Simulation summary

Task: estimate the HISS result for a Bi2AsS2(010) slab (C2/m, monoclinic) (8.1 Å thick) (remark: doubtful: it includes the strain energy of another functional's geometry).
Answer: surface energy per unit area 0.59 J/m²

Task: estimate the r2SCAN+rVV10 result for a RbMgCrF6(11-20) slab (P312, trigonal) (10.5 Å thick) (remark: doubtful: it includes the strain energy of another functional's geometry).
Answer: surface energy per unit area 0.79 J/m²

Q: What does HSE06 hybrid DFT give for the (10-10) surface of PtNi2Al3 (P-3m1) (3.6 Å film) (remark: doubtful: it includes the strain energy of another functional's geometry)?
A: The surface energy per unit area is 1.98 J/m².

Task: estimate the HISS result for a Mn4AlC2As(11-20) slab (P-6m2, hexagonal) (7.3 Å thick) (remark: doubtful: it includes the strain energy of another functional's geometry).
Answer: surface energy per unit area 1.25 J/m²

Task: estimate the HSE06 hybrid DFT result for an Ir2Rh(001) slab (Immm, orthorhombic) (8.1 Å thick) (remark: doubtful: it includes the strain energy of another functional's geometry).
Answer: surface energy per unit area 3.46 J/m²

Task: estimate the r2SCAN+rVV10 result for a W2RuNi2Si4(11-20) slab (P3m1, trigonal) (3.9 Å thick).
Answer: surface energy per unit area 2.13 J/m²

Task: estimate the PET-OMat-S (machine-learned potential) result for a FePt2(001) slab (I41/amd, tetragonal) (11.5 Å thick).
Answer: surface energy per unit area 2.26 J/m²

Task: estimate the mBEEF result for the (100) surface of TaSiP (P4/nmm) (6.8 Å film) (remark: doubtful: it includes the strain energy of another functional's geometry).
Answer: surface energy per unit area 2.04 J/m²

Task: estimate the HSE06 hybrid DFT result for a Cs2TaBr6(110) slab (Fm-3m, cubic) (15.1 Å thick) (remark: doubtful: it includes the strain energy of another functional's geometry).
Answer: surface energy per unit area 0.05 J/m²

Q: What does r2SCAN meta-GGA give for a pyrite palladium pernitride(110) slab (Pa-3, cubic) (3.4 Å thick) (remark: doubtful: a label or description may not fit the structure that was computed)?
A: The surface energy per unit area is 0.01 J/m².

Q: What does r2SCAN meta-GGA give for the (010) surface of NiPS (Pca21) (11.0 Å film)?
A: The surface energy per unit area is 0.30 J/m².

Q: What does GAM give for a CdZn3S4(010) slab (Cm, monoclinic) (9.6 Å thick) (remark: doubtful: it includes the strain energy of another functional's geometry)?
A: The surface energy per unit area is 0.33 J/m².